DFT results

compound, space group, theory, optical transmission window width above the lowest-energy plasmon [eV], hyperbolic bandwidth [eV], chroma in the L*a*b* color space, L* colour parameter, a* (CIE 1976 L*a*b*), colour coordinate b*
Li3MgAu2In2, P-4m2, DFT (r2SCAN), 0.00, 0.00, 48, 85, 10, 46
AlPdO2, R-3m, DFT (r2SCAN), 0.32, 1.05, 6, 61, 6, -1
pyrite-type SiP2, -, DFT (r2SCAN), 0.96, 0.00, 2, 75, 0.00, -2
Pd2Rb3H5, Immm, r2SCAN+rVV10, 0.00, 0.36, 6, 59, -1, 6
Na2Sb, P-62m, DFT (r2SCAN), 0.34, 2.15, 25, 75, -9, 24
IrI3F2, C2/m, DFT (r2SCAN), 1.61, 1.64, 3, 73, -3, 0.00
Ca2YO3, C2/m, DFT (r2SCAN), 3.14, 0.00, 80, 80, -5, 79
Rb4HgC16, P-3m1, DFT (r2SCAN), 0.13, 0.16, 38, 52, 28, 26
SrAc2Te2Se, Immm, r2SCAN+rVV10, 0.02, 0.00, 21, 34, 18, -10
BiCaI, Cmcm, DFT (r2SCAN), 0.03, 2.05, 38, 73, 10, 37
CaScO2, I41/amd, DFT (r2SCAN), 2.96, 0.00, 65, 88, -8, 64
CuCa2LiSb4, Pm, r2SCAN+rVV10, 0.00, 0.00, 22, 76, -4, 21
Ba2N2Te, C2/m, r2SCAN+D3, 0.68, 0.79, 11, 48, 1, -11
ThSe, Fm-3m, r2SCAN+rVV10, 0.00, 0.00, 40, 83, 0.00, 40
W2O2BrCl3, Cm, r2SCAN+rVV10, 0.60, 2.23, 32, 66, -7, 32
TlNi2S2, I4/mmm, DFT (r2SCAN), 0.00, 0.11, 17, 71, -11, 13